Simulation summary

rev-vdW-DF2 gives bond cleavage in Si2H6* to yield SiH3SiH2* and H* on Rh(211) with an acetylacetonate adlayer of 1.7 ligands nm⁻² (1.78 nm² cell, acac: acetylacetonate) (remark: not checked against measurements; it may split as it lands) a reaction energy with each species adsorbed separately of -1.97 eV. RPBE//rev-vdW-DF2 predicts that the reaction SiF3N(CH3)2* → SiF2N(CH3)2* + F* on Si-terminated Mo5Si3(110) (remark: not checked against measurements) has a reaction energy with each species adsorbed separately of -0.04 eV. RPBE//r2SCAN+rVV10 gives the reaction Mg-O-H* + ZnEt2 → Mg-O-ZnEt* + C2H6 (next cycle's ligand exchange; following O-H* + MgCp2 → O-Mg(C5H5)* + CpH and then O-Mg(C5H5)* + H2O → O-Mg(OH)* + CpH; the grafted Mg is bonded to two O and one OH of the surface) on α-cristobalite SiO2(101) with 4.9 single silanols per nm² (1.63 nm² cell) (remark: not checked against measurements; other bonds change too; the starting surface has a lower form) an E_rxn (non-interacting reactants to non-interacting products) of -1.62 eV, an E(adsorbed products before desorption) − E(separated reactants) of -1.20 eV and an energy of desorption of the volatile reaction product of -0.42 eV. rev-vdW-DF2 on r2SCAN+rVV10 geometries gives the reaction Ge-Se + H2O → Ge-OH + H-Se of one molecule with one Ge-Se bond in glassy GeSe2 (attack on Ge bonded to 4 Se, cleaving one typical 2.39 Å bond to Se that bridges 2 Ge at 78°) (remark: the same calculation in r2SCAN+rVV10 missed its lab check on reaction energies; a learned potential made the glass) an energy of reaction from the separated gas molecule and glass, negative when energetically favored of 0.39 eV. rev-vdW-DF2 gives the dissociation of adsorbed HI into adsorbed H and I on Mo(110) with 3.6 preadsorbed PF3 per nm² (supercell area of 1.12 nm²) (remark: not checked against measurements) a reaction energy with each species adsorbed separately of -2.39 eV. rev-vdW-DF2 gives detachment of CH3 from surface-bound Al(CH3), with both CH3 and Al staying adsorbed, on Al/Ru-terminated RuAl(110) (remark: this method puts whole depositions too far uphill) a reaction energy with each species adsorbed separately of 0.32 eV. RPBE//rev-vdW-DF2 gives the reaction Al(N(CH3)2)2(dmap)* → Al(N(CH3)2)(dmap)* + N(CH3)2* on Al/Cu-terminated η2-CuAl(001) (axes b < c < a) (dmap: 1-dimethylamino-2-propoxide) (remark: this method puts whole depositions too far uphill) a reaction energy with each species adsorbed separately of -0.27 eV. RPBE//rev-vdW-DF2 gives isomerization of the cyclic adsorbate cyclo[C(CH3)(O)CHCHCHCH]* to ring-opened CH3C(O)CHCHCHCH* on Pt(111) (remark: not checked against measurements) a reaction energy with each species adsorbed separately of -0.45 eV. rev-vdW-DF2 predicts that the reaction (Cp)* → cyclo[CCHCHCHCH]* + H* on Sc/Si-terminated ScSi(010) (axes c < a < b) (remark: not checked against measurements) has a reaction energy with each species adsorbed separately of 0.44 eV. RPBE//rev-vdW-DF2 predicts that the reaction Ru(acac)2(CO)2* → Ru(CH3C(O)CHC(CH2)O)(acac)(CO)2* + H* on Ru(10-15) (acac: acetylacetonate) (remark: this method puts whole depositions too far uphill) has a reaction energy with each species adsorbed separately of -0.82 eV. PBE0-D3(BJ) on r2SCAN+rVV10 geometries predicts that the reaction Si-O + H2 → Si-H + H-O of one molecule with one Si-O bond in glassy ZrSiO4 (arithmetic mean across 3 typical bonds) (remark: the same calculation in r2SCAN+rVV10 missed its lab check on reaction energies; a learned potential made the glass; the search is unsure in glasses with a metal; at some sites the attacked bond doesn't fully break) has an energy of reaction from the separated gas molecule and glass, negative when energetically favored of 1.73 eV. r2SCAN+rVV10//rev-vdW-DF2 gives the surface step cod* → cyclo[CH2CH2CHCHCH2CHCHCH]* + H* on Ir(100) (cod: 1,5-cyclooctadiene) (remark: not checked against measurements) a reaction energy with each species adsorbed separately of -0.87 eV. RPBE//rev-vdW-DF2 predicts that the reaction SiH3Cl* → SiH2Cl* + H* on Si-terminated tetragonal MoSi2(112) precovered with 16.9 F per nm² (1.24 nm² cell) (remark: not checked against measurements; the surface itself rearranges; the layer rearranges into a higher form than its reference, and a lower one may exist; the layer has a lower arrangement that the search missed; may include a further rebuilding of the surface) has a reaction energy with each species adsorbed separately of 1.31 eV. optB88-vdW//rev-vdW-DF2 gives the reaction SiH2Cl2* → SiHCl2* + H* on Si-terminated PtSi(011) (axes b < a < c) precovered with 5.1 F per nm² (1.58 nm² cell) (remark: not checked against measurements) a reaction energy with each species adsorbed separately of 0.05 eV. optB88-vdW//rev-vdW-DF2 gives the elementary step SiH4* → SiH3* + H* on the Si termination of CoSi2(111) at 5.4 nm⁻² Co precoverage (supercell area of 1.12 nm²) (remark: not checked against measurements; an adsorbed state may be short-lived; it may split as it lands) a reaction energy with each species adsorbed separately of -0.66 eV. HSE06-D3(BJ)//r2SCAN+rVV10 gives the reaction O-H* + Hf(NMe2)4 → O-Hf(NMe2)3* + HNMe2 (first ligand exchange) on monoclinic HfO2(-111) hydroxylated to 2.3 terminal OH/nm² and 2.3 bridging OH/nm², with 2.3 H2O/nm² (cell area 1.31 nm²) (remark: not checked against measurements) an E_rxn (non-interacting reactants to non-interacting products) of -2.57 eV, a ΔE_rxn (separated reactants → separated products, best site found) of -3.11 eV, an E(adsorbed products before desorption) − E(separated reactants) of -3.01 eV and an energy of desorption of the volatile reaction product of 0.44 eV.